ωB97M-V//ωB97X-D3(BJ) predicts that the gas-phase abstraction Ga(CH3)3 + O → Ga(CH2)(CH3)2 + OH (remark: this method missed its lab check on activation energies; the saddle lies below the separated products) has an activation enthalpy at 298 K (from separated reactants, triplet path) of -53.6 kJ/mol.

r2SCAN-D4//ωB97X-D3(BJ) predicts that the gas-phase reaction of IrCl(CO)3 with CH4 giving the oxidative-addition product IrH(CH3)Cl(CO)3 (remark: the same calculation in ωB97M-V missed its lab check on activation energies) has an activation enthalpy at 298 K (from separated reactants, singlet path) of 136.8 kJ/mol.

PBE0-D3(BJ)//ωB97X-D3(BJ) gives gas-phase ligand exchange between SnH2Cl2 and SiH4 to form SnH3Cl and SiH3Cl (remark: not checked against measurements) an activation enthalpy at 298 K (from separated reactants, singlet path) of 121.0 kJ/mol.

ωB97M-V//ωB97X-D3(BJ) predicts that the gas-phase formation of WO2(SiHCl2)Cl and HCl from WO2Cl2 and SiH2Cl2 by silylation (remark: not checked against measurements) has an activation enthalpy at 298 K (from separated reactants, singlet path) of 177.1 kJ/mol.

r2SCAN-D4//ωB97X-D3(BJ) predicts that the gas-phase reaction WCl5I + HI → WCl4I2 + HCl (remark: the same calculation in ωB97M-V missed its lab check on activation energies) has an activation enthalpy at 298 K (from separated reactants, singlet path) of 121.6 kJ/mol.

ωB97M-V//ωB97X-D3(BJ) predicts that the gas-phase reaction Ru(OH)2Cl2 + H2O → Ru(OH)3Cl + HCl (remark: this method missed its lab check on activation energies; the saddle lies below the separated products) has an activation enthalpy at 298 K (from separated reactants, singlet path) of -12.6 kJ/mol.

ωB97M-V//ωB97X-D3(BJ) (ωB97X-V for some structures) predicts that the gas-phase reaction MoOF4 + Si(OCH3)(OSiH3)3 → Mo(OSi(OSiH3)3)(CH3O)F4 (second reactant: a molecular model of a methoxy group; surface modeled: silica) (remark: not checked against measurements) has an activation enthalpy at 298 K (from separated reactants, singlet path) of 51.8 kJ/mol.

PW6B95-D3(BJ)//ωB97X-D3(BJ) gives the gas-phase reaction NbHF4 + H2 → NbH2F3 + HF (remark: the same calculation in ωB97M-V missed its lab check on activation energies; the saddle lies below the separated products) an activation enthalpy at 298 K (from separated reactants, singlet path) of 148.1 kJ/mol.

ωB97M-V//ωB97X-D3(BJ) gives gas-phase ligand exchange between GaH2F and SiH4 to form GaH3 and SiH3F (remark: not checked against measurements) an activation enthalpy at 298 K (from separated reactants, singlet path) of 20.2 kJ/mol.

PBE0-D3(BJ)//ωB97X-D3(BJ) gives the gas-phase reaction Ga(CH3)2Cl + HCl → Ga(CH3)Cl2 + CH4 (remark: the same calculation in ωB97M-V missed its lab check on activation energies) an activation enthalpy at 298 K (from separated reactants, singlet path) of 24.7 kJ/mol.

ωB97M-V//ωB97X-D3(BJ) gives the gas-phase reaction Ga(C2H5)(OH)2 + H2O → Ga(OH)3 + C2H6 (remark: this method missed its lab check on activation energies) an activation enthalpy at 298 K (from separated reactants, singlet path) of 69.5 kJ/mol.

r2SCAN-D4//ωB97X-D3(BJ) gives the gas-phase reaction ZrCl4 + CH3SH → Zr(CH3S)Cl3 + HCl (remark: the same calculation in ωB97M-V missed its lab check on activation energies; the saddle lies below the separated products) an activation enthalpy at 298 K (from separated reactants, singlet path) of 45.7 kJ/mol.